First-principles data

With r2SCAN, we obtain for Mg₂ZrO₃ in P6₃/mmc, #194 a ρ_calc of 4.92 g/cc, an energy above the convex hull of competing phases of 266 meV/atom and an E_coh of 5.62 eV per atom.
With r2SCAN, we obtain for ZrCoPd₂ in Pc, #7 a ρ_calc of 9.97 g/cc, an energy above the convex hull of competing phases of 82 meV/atom, an E_coh of 5.21 eV per atom and a DOS(EF) of 0.27 per eV per atom.
With r2SCAN, we obtain for HfZr2N4 in Pnma a ρ_calc of 8.06 g/cc, an energy above the convex hull of competing phases of 12 meV/atom and an E_coh of 7.09 eV per atom.
Calculations on CuGaSi2 in Cmmm with r2SCAN yield a ρ_calc of 4.62 g/cc.
With r2SCAN, we obtain for Zr₂GaC MAX phase a ρ_calc of 6.44 g/cc, an energy above the convex hull of competing phases of 38 meV/atom, an E_coh of 6.28 eV per atom and a DOS(EF) of 0.30 per eV per atom.
With r2SCAN+U, we obtain for BaLa₂MnO₆ in F-43m, #216 a ρ_calc of 6.43 g/cc and an energy above the convex hull of competing phases of 199 meV/atom.
Calculations on PdAsS in P2₁3, #198 with r2SCAN yield a ρ_calc of 6.59 g/cc, an energy above the convex hull of competing phases of -50 meV/atom, an E_coh of 3.72 eV per atom and a DOS(EF) of 0.48 per eV per atom.
Calculations on Fe₂AlB₂ in Pbam, #55 with r2SCAN yield a ρ_calc of 5.98 g/cc, an energy above the convex hull of competing phases of -58 meV/atom, an E_coh of 5.38 eV per atom and a DOS(EF) of 0.11 per eV per atom.
With r2SCAN+U, we obtain for CoMnF₆ in C2/c, #15 a ρ_calc of 3.86 g/cc and an energy above the convex hull of competing phases of 40 meV/atom.
When AgInSe2 (I-42d) is measured, the cohesive energy is 3.122 eV per atom (heat of atomization). When AgInSe2 (chalcopyrite, I-42d) is measured, the density is 5.81 g/cm³ (X-ray). With r2SCAN+rVV10, we obtain for silver indium selenide (AgInSe₂) in P3m1, #156 a ρ_calc of 6.50 g/cc, an energy above the convex hull of competing phases of 36 meV/atom and an E_coh of 3.27 eV per atom.
With r2SCAN+U, we obtain for Li₃CoMnAlMo₂O₈ in C222, #21 a ρ_calc of 5.18 g/cc and an energy above the convex hull of competing phases of 59 meV/atom.
With r2SCAN, we obtain for CrRu₂Rh₂ in Cmcm, #63 a ρ_calc of 11.33 g/cc, an energy above the convex hull of competing phases of 35 meV/atom, an E_coh of 5.45 eV per atom and a DOS(EF) of 0.64 per eV per atom.
Calculations on In₄WO₅ in P2₁/c, #14 with r2SCAN+rVV10 yield a ρ_calc of 7.51 g/cc, an energy above the convex hull of competing phases of 50 meV/atom, an E_coh of 4.87 eV per atom and a DOS(EF) of 0.14 per eV per atom.
With r2SCAN+rVV10, we obtain for ZnSnSe2 in Pmn21 a ρ_calc of 5.70 g/cc, an energy above the convex hull of competing phases of 15 meV/atom and an E_coh of 3.28 eV per atom.
Calculations on YNiHfN₃ in C2, #5 with r2SCAN yield a ρ_calc of 8.73 g/cc, an energy above the convex hull of competing phases of 11 meV/atom and an E_coh of 6.30 eV per atom.
With r2SCAN, we obtain for Ba₂LaTaO₆ in P2₁/c, #14 a ρ_calc of 7.08 g/cc, an energy above the convex hull of competing phases of -31 meV/atom and an E_coh of 6.68 eV per atom.